{"formula": "C10H6BrN3S", "sg": "P-1", "xc": "r2SCAN+rVV10 shifted to the HSE06 gap", "threshold energy for direct absorption of 1 per micrometer [eV]": 3.29, "calculated energy difference ΔE (absorption onset minus band gap) [eV]": 0.06, "threshold energy for direct absorption of 10 per micrometer [eV]": 3.41, "direct optical absorption coefficient α at λ = 589 nm [per μm]": 0.00, "photovoltaic efficiency limit of a 0.5 μm film from direct optical transitions [%]": 2.1}
{"formula": "C8H20AuClN4O2", "sg": "C2/c", "xc": "r2SCAN+rVV10", "N 2p electron count per atom (filled states)": 3.6, "nitrogen 2p band centre (filled states only, valence band top at zero) [eV]": -5.11, "H 1s electron count per atom (filled states)": 0.6, "hydrogen 1s band centre (filled states only, valence band top at zero) [eV]": -5.36, "Au 5d electron count per atom (filled states)": 9.5, "gold 5d band centre (filled states only, valence band top at zero) [eV]": -1.83}
{"formula": "SrAg2F6", "sg": "P21/m", "xc": "r2SCAN", "electron DOS effective mass [m0]": 14, "effective density of states for electrons at T = 300 K [cm^-3]": 1.3e+21, "E(next same-spin CB) − E(lowest CB) [eV]": 0.00, "effective mass of holes [m0]": 11, "valence-band density-of-states effective mass [m0]": 11, "valence-band effective DOS at 300 K [cm^-3]": 9e+20}
{"formula": "MgAl2GeN4", "sg": "I-42m", "xc": "r2SCAN+SOC", "r2SCAN band gap with spin-orbit coupling [eV]": 3.94}
{"formula": "Rh4Si3As", "sg": "Pm", "xc": "r2SCAN", "second-order elastic constant C46 [GPa]": 1.3}
{"formula": "KCu4Sb2", "sg": "R-3m", "xc": "r2SCAN", "R at λ = 450 nm [%]": 44, "R at λ = 550 nm [%]": 43, "R at λ = 633 nm [%]": 36, "R at λ = 650 nm [%]": 38}
{"formula": "C32H28Cl2CuN4O2", "sg": "P-1", "xc": "r2SCAN+rVV10", "calculated smallest direct gap [eV]": 1.35}
{"formula": "NaPrO2", "sg": "I41/amd", "xc": "r2SCAN", "principal EFG component Vzz at the Na site [×10²¹ V/m²]": 2.16, "ηQ(Na)": 0.00, "absolute value of the nuclear quadrupole coupling constant of sodium [MHz]": 5.43, "highest NQR transition frequency for Na [MHz]": 2.71, "principal EFG component Vzz at the O site [×10²¹ V/m²]": -1.85, "ηQ(O)": 0.79}
{"formula": "Rb4I2BrCl", "sg": "P2/m", "xc": "r2SCAN+rVV10 shifted to the HSE06 gap", "refractive index n (λ → ∞)": 1.65, "electronic part of the relative permittivity (εel)": 2.72, "real part of the complex refractive index at 589 nm": 1.68, "long-wavelength birefringence": 0.005, "birefringence Δn at 589 nm": 0.006, "Abbe no.": 32}
{"formula": "CsSrH2F", "sg": "P4/mmm", "xc": "r2SCAN", "effective hole mass parallel to the ab plane [m0]": 0.88, "hole eff. mass (c direction) [m0]": 1.6}
{"formula": "Mn3NiAl4", "sg": "P4/mmm", "xc": "r2SCAN", "g(EF) [per eV per atom]": 0.40}
{"formula": "Ni5Si", "sg": "Amm2", "xc": "r2SCAN", "Ni 3d electron count per atom (filled states)": 8.9, "occupied Ni 3d band center relative to the Fermi level [eV]": -2.22, "Si 3p electron count per atom (filled states)": 3.1, "occupied Si 3p band center relative to the Fermi level [eV]": -5.43}